{"compound": "m-HfO₂", "system": "H–H complex (Hᵢ–Hᵢ), spin-polarized, total moment 1 μB at charge state +1 and 0 μB at charge state 0, not the lowest-energy structure but a metastable one at charge state 0", "method": "hybrid DFT (HSE06)", "remark": "one charge is never the lowest (negative U); a lower electronic state was found; such values missed their lab check", "lattice relaxation energy in charge state +1, starting from the relaxed structure of charge state 0 [eV]": 0.75, "electron–phonon coupling strength (Huang–Rhys factor) in charge state +1, from the geometry of charge state 0": 21, "accepting-mode phonon energy ħΩ for charge state +1, along the +1/0 configuration coordinate [meV]": 27, "lattice relaxation energy in charge state 0, starting from the relaxed structure of charge state +1 [eV]": 0.51, "electron–phonon coupling strength (Huang–Rhys factor) in charge state 0, from the geometry of charge state +1": 12, "accepting-mode phonon energy ħΩ for charge state 0, along the +1/0 configuration coordinate [meV]": 26}